Calculated properties

rhombohedral MgSiCl<sub>6</sub> (R-3) | LDA | CBM effective mass 0.61 m_e
trigonal Ba<sub>3</sub>HfMn<sub>2</sub>O<sub>9</sub> (P-3m1) | PBEsol (remark: doubtful) | CBM effective mass 0.59 m_e
magnesium dichloride (MgCl<sub>2</sub>), isolated sheet, in-plane strain: +0.5%, biaxial | HSE06 | CBM effective mass 0.40 m_e
tetragonal NaNbWO<sub>6</sub> (P-42<sub>1</sub>m), under biaxial strain of -0.5% in the (001) plane | GLLB-SC (remark: doubtful) | CBM effective mass 1.18 m_e
tetragonal CuAlSiO<sub>4</sub> (I-4) | r2SCAN | CBM effective mass 0.45 m_e
cubic LiZrRhSn (F-43m) | MGGAC | CBM effective mass 2.79 m_e
rhombohedral Ge<sub>7</sub>S<sub>2</sub>SeTe<sub>4</sub> (R3m), under biaxial strain of +1.6% in the (0001) plane | r2SCAN (remark: doubtful: the result may have an error that comes from the set-up or the analysis) | CBM effective mass 0.27 m_e
orthorhombic bismuth oxysulfide (Bi<sub>2</sub>O<sub>2</sub>S) (Pnnm), under biaxial strain of +1.5% in the (100) plane, other dimensions fixed | rSCAN | CBM effective mass 0.23 m_e